Computed values

compound & space group & case & theory & remark & surface energy per unit area [J m-2] \\
\hline
Hf$_2$C (11$\bar{2}$0) & R$\bar{3}$m & 6.5 Å film & WC & doubtful: it includes the strain energy of another functional's geometry & 3.07 \\
Sr$_3$Au$_4$Cu$_2$ (001) & C2/m & 8.4 Å film & PET-OMat-S (machine-learned potential) & - & 0.49 \\
Ca$_6$AuSb$_2$ (10$\bar{1}$0) & P$\bar{6}$2m & 14.2 Å film & HSE06 & doubtful: it includes the strain energy of another functional's geometry & 0.53 \\
Sc$_3$Pd$_7$ (100) & C2/m & 21.1 Å film & MACE-MPA-0 (machine-learned potential) & - & 1.33 \\
lanthanum diantimonide (010) & P2$_1$/c & 7.3 Å film & PBEsol & - & 0.71 \\
CsAuSe$_3$ (110) & C2/c & 11.0 Å film & r2SCAN & - & 0.15 \\
SrFe$_2$NAs (100) & Cmcm & 5.8 Å film & PBEsol & - & 1.62 \\
Ti$_2$CoNi$_2$Si$_4$ (11$\bar{2}$0) & P3m1 & 7.7 Å film & SevenNet-0 (machine-learned potential) & - & 1.47 \\
YMoN$_3$ (100) & Ama2 & 5.6 Å film & PBEsol & - & 1.42 \\
CoPS & Pmn21 & (010) surface, 13.1 Å film & r2SCAN & - & 1.63 \\
ordered Cd$_{0.2}$Zn$_{0.8}$S (100) & Imm2 & 3.8 Å film & HSEsol & doubtful: it includes the strain energy of another functional's geometry & 0.40 \\
Y$_2$CrMoCSi$_2$ (010) & Cm & 5.6 Å film & PBEsol & - & 2.29 \\